| Formula | Symmetry | System | Functional | Remark | Result |
|---|---|---|---|---|---|
| Nb1 S1 Se7 W3 | P3m1, #156 | [11̄00] axis strained uniaxially by +2% | PBE+D3(BJ) | doubtful | density of electronic states g(E) within roughly 0.4 eV on either side of the Fermi level 0.214 states/eV per atom |
| Nb2 S7 Se1 W2 | P3m1, #156 | [11̄00] axis strained uniaxially by -3% | rev-vdW-DF2 | - | density of electronic states g(E) within roughly 0.4 eV on either side of the Fermi level 0.370 states/eV per atom |
| C6 Nb3 Ta1 V2 | C2/m, #12 | - | GGA-PBEsol | - | density of electronic states g(E) within roughly 0.4 eV on either side of the Fermi level 0.424 states/eV per atom |
| Mo1 Te8 W3 | Pm, #6 | under an applied pressure of 8 GPa | GGA-PBEsol | - | density of electronic states g(E) within roughly 0.4 eV on either side of the Fermi level 0.308 states/eV per atom |
| NbWV2O8 | Pmmm | - | GGA-PBE | - | density of electronic states g(E) within roughly 0.4 eV on either side of the Fermi level 0.480 states/eV per atom; spin polarisation near the Fermi level 58.91 %; maximum local spin moment 1.702 μ_B |
| TaRu2IrO8 | Imm2 | at 10 GPa | revPBE | - | density of electronic states g(E) within roughly 0.4 eV on either side of the Fermi level 0.468 states/eV per atom |
| Fe3 S1 Se2 | P6₃/mmc, #194 | - | GGA-PBEsol | doubtful | density of electronic states g(E) within roughly 0.4 eV on either side of the Fermi level 0.943 states/eV per atom; spin polarisation near the Fermi level -3.81 %; maximum local spin moment 1.285 μ_B |
| Mo3ReS8 | Pmm2 | +1.6% biaxial strain in the (010) plane | rev-vdW-DF2 | - | density of electronic states g(E) within roughly 0.4 eV on either side of the Fermi level 0.310 states/eV per atom; ΔE vs. the undeformed cell 5.753 meV per atom; mean in-plane stress (negative in compression) 3.217 GPa |
| Hf1 O8 Ta3 | Immm, #71 | under an applied pressure of 3 GPa | SCAN | - | density of electronic states g(E) within roughly 0.4 eV on either side of the Fermi level 0.303 states/eV per atom |
| Mo2Re2S5Se3 | Cm | +3.6% biaxial strain in the (100) plane, other dimensions held | PBE+D3(BJ) | doubtful | density of electronic states g(E) within roughly 0.4 eV on either side of the Fermi level 0.527 states/eV per atom |
| Al1 B3 N4 | P6̄m2, #187 | - | rev-vdW-DF2 | - | density of electronic states g(E) within roughly 0.4 eV on either side of the Fermi level 0.147 states/eV per atom |
| H4 Hf1 Zr1 | R3̄m, #166 | - | r²SCAN | - | density of electronic states g(E) within roughly 0.4 eV on either side of the Fermi level 0.262 states/eV per atom |
| Mo2 Re1 S8 W1 | Pmm2, #25 | - | GFN1-xTB (tight binding) | doubtful: it relaxed to a cell whose proportions differ from the given one's by over 8% | density of electronic states g(E) within roughly 0.4 eV on either side of the Fermi level 0.215 states/eV per atom |
| Cd7 Pd3 | Im3̄m, #229 | - | vdW-DF-C09 | - | density of electronic states g(E) within roughly 0.4 eV on either side of the Fermi level 0.379 states/eV per atom |
| Mo1 Nb3 O8 | Cmmm, #65 | (100) biaxial strain, ε = -2% | WC | - | density of electronic states g(E) within roughly 0.4 eV on either side of the Fermi level 0.409 states/eV per atom; spin polarisation near the Fermi level -3.01 %; maximum local spin moment 1.379 μ_B |
| Pt2 S1 Se3 | C2/m, #12 | - | GFN1-xTB (tight binding) | - | density of electronic states g(E) within roughly 0.4 eV on either side of the Fermi level 0.241 states/eV per atom; energy relative to the ordered Pm structure 49.26 meV per atom |
| C5 Ge1 Si5 Sn1 | Cm, #8 | (001) biaxial strain, ε = +2% | r²SCAN | - | density of electronic states g(E) within roughly 0.4 eV on either side of the Fermi level 0.146 states/eV per atom; ΔE vs. the undeformed cell 7.817 meV per atom; mean in-plane stress (negative in compression) 3.594 GPa |
| Hf1 Si8 Ti3 | Amm2, #38 | - | r²SCAN | - | density of electronic states g(E) within roughly 0.4 eV on either side of the Fermi level 0.259 states/eV per atom |
| Ni1 O6 Zn5 | P3m1, #156 | - | GGA-PBEsol | - | density of electronic states g(E) within roughly 0.4 eV on either side of the Fermi level 0.180 states/eV per atom; spin polarisation near the Fermi level -75.93 %; maximum local spin moment 1.527 μ_B |
| TaWSe4 | P-3m1 | - | GGA-PBE | - | density of electronic states g(E) within roughly 0.4 eV on either side of the Fermi level 0.351 states/eV per atom |
| C3 N3 Nb2 Ta4 | P6̄2m, #189 | - | GGA-PBE | - | density of electronic states g(E) within roughly 0.4 eV on either side of the Fermi level 0.491 states/eV per atom |
| In3Cu5O4 | Cm | at 4.5 GPa | GGA-PBEsol | doubtful | density of electronic states g(E) within roughly 0.4 eV on either side of the Fermi level 0.184 states/eV per atom |
| N2 Nb1 Ta1 | P3m1, #156 | - | GGA-PBEsol | - | density of electronic states g(E) within roughly 0.4 eV on either side of the Fermi level 0.191 states/eV per atom |
| RuAl5Cu | P-6m2 | - | GGA-PBE | - | density of electronic states g(E) within roughly 0.4 eV on either side of the Fermi level 0.445 states/eV per atom |